First-principles data

## WRuO₄ in Cmmm
PET-MAD-S 1.6 (machine-learned potential) results
shear modulus (VRH average): 96.34 GPa
Young's modulus (Voigt–Reuss–Hill average): 254.2 GPa

## YSc₂AlN₄ (11-20) surface in R3m, 7.9 Å thick layer
DFT-LDA results
γ_surf: 2.67 J m⁻²

## Ti₂Sn₂S₅Te₃ in Pm, Cl(S) center (site 4 of 5), 20% Cl doping
LDA+SOC results
mean density of states in a window of roughly ±0.4 eV centred on EF: 0.371 states/eV per atom

## β-Mn2V2O7 in C2/m, Ti substituting for V, 16.7% Ti
DFT (PBE) results
lattice parameter along the a axis: 6.401 Å
unit cell dimension b: 8.721 Å
unit-cell parameter c: 5.084 Å
doped-site bond distance d_avg, averaged over the 4 nearest neighbours: 1.854 Å
ΔV_atom/V_atom: -0.277 %

## Ni₄SiGeO₈ in F-43m
DFT-LDA results
remark: doubtful
largest local magnetic moment (spin contribution): 1.522 μB
energy relative to the composition-weighted average of Ni₂GeO₄ and Ni₂SiO₄ in their Fd-3m forms: 0.901 meV/atom

## ordered Mg₀.₅Zn₀.₅Se (11-20) surface in P3m1, 10.4 Å thick layer
r²SCAN+D4 results
IP: 6.22 eV

## In₆As₃SbP₂ (10-10) surface in P31m, 12.9 Å thick layer
SevenNet-l3i5 (machine-learned potential) results
γ_surf: 0.46 J m⁻²

## ordered Sc₀.₅Al₀.₅N in P4/mmm
SCAN results
theoretical Eg^dir: 1.102 eV

## ordered Al₀.₅Ga₀.₅As (010) surface in Cm, 7.9 Å thick layer
DFT-LDA results
electron affinity: 4.05 eV

## ordered Ga₀.₆Al₀.₄Sb (11-20) surface in R3m, 8.8 Å thick layer
DFT (PBE) results
theoretical energy gap: 0.70 eV
measured: Ga0.6Al0.4Sb (alloy, F-43m): band gap 1.16 eV (300 K, cast ingot, p-type 8.6e17 to 2.8e18 cm-3, optical)

## TeSe in P2, neutral Se(Te) center (next to 1 Se and 1 Te), 24-atom simulation cell
r²SCAN+D3(BJ) results
average displacement of first-nearest-neighbor atoms away from the defect site: -0.075 Å
maximum host-atom displacement: 0.093 Å

## Cu₂Sb (dicopper antimonide) in P4/nmm, Pb(Sb) center, 25% Pb doping
optB86b-vdW results
mean density of states in a window of roughly ±0.4 eV centred on EF: 0.309 states/eV per atom

## chalcopyrite BeSiAs2 in I-42d, (110) surface, 15.1 Å film
r2SCAN meta-GGA results
mean nearest-neighbor separation: 2.267 Å
z_max − z_min of the slab's atomic positions: 13.72 Å
shortest interatomic contact: 2.199 Å

## Ru₂Rh (001) surface in Cmcm, 10.7 Å thick layer
PET-OMat-S (machine-learned potential) results
γ_surf: 2.48 J m⁻²

## WSeTe in P-3m1, two-dimensional crystal, 3-layer
PBE+D3(BJ) results
mean nearest-neighbor separation: 2.602 Å
thickness excluding van der Waals radii: 16.79 Å
average spacing between adjacent layers: 6.637 Å

## SiSSe in Pc
DFT-LDA results
mean Si–neighbor distance (4 nearest neighbors): 2.205 Å

## Ni₃CuSn₂ (11-20) surface in P-6m2, 6.5 Å thick layer
DFT (PBE) results
γ_surf: 0.89 J m⁻²

## titania-B (100) surface, 11.7 Å thick layer
DFT-LDA results
remark: doubtful: it includes the strain energy of another functional's geometry
γ_surf: 0.96 J m⁻²
measured: TiO2 (rutile, P42/mnm): mean surface energy 2.2 J/m² (surface enthalpy)

## AgAl₆ (100) surface in C2/m, 8.7 Å thick layer
DFT (PBE) results
theoretical energy gap: 0.00 eV

## ordered In₀.₅Ga₀.₅S, two-dimensional crystal
PBEsol+D3 results
theoretical energy gap: 2.17 eV

## rock-salt TiC in Fm-3m, (001) surface, 6.4 Å film
DFT (PBEsol) results
mean density of states in a window of roughly ±0.2 eV centred on EF: 0.195 states/eV per atom

## CSi₂ (010) surface in C2/m, 8.1 Å thick layer
non-SCC DFTB (tight binding) results
γ_surf: 1.60 J m⁻²

## Mg₂AgSn₂ (001) surface in I4₁/amd, 10.5 Å thick layer
DFT (PBEsol) results
γ_surf: 0.59 J m⁻²

## CsSi in Cmcm, neutral B interstitial, 36-atom cell
DFT (PBEsol) results
remark: doubtful
mean density of states in a window of roughly ±0.4 eV centred on EF: 0.450 states/eV per atom